Simulation summary

isolated neutral S–Sb atom pair, lowest electronic state obtained, classical binary collision, repulsive part of the potential only, energy in the centre-of-mass frame
functional: scalar-relativistic PBE0
remark: not checked against measurements
transport cross section at 100 eV: 4.31 Å²
transport cross section at 300 eV: 2.55 Å²
transport cross section at 1000 eV: 1.33 Å²
transport cross section at 3000 eV: 0.638 Å²

isolated neutral Cr–W atom pair, lowest electronic state obtained, classical binary collision, repulsive part of the potential only, energy in the centre-of-mass frame
functional: scalar-relativistic ωB97M-V
remark: not checked against measurements
transport cross section at 100 eV: 3.79 Å²
transport cross section at 300 eV: 2.55 Å²
transport cross section at 1000 eV: 1.50 Å²
transport cross section at 3000 eV: 0.826 Å²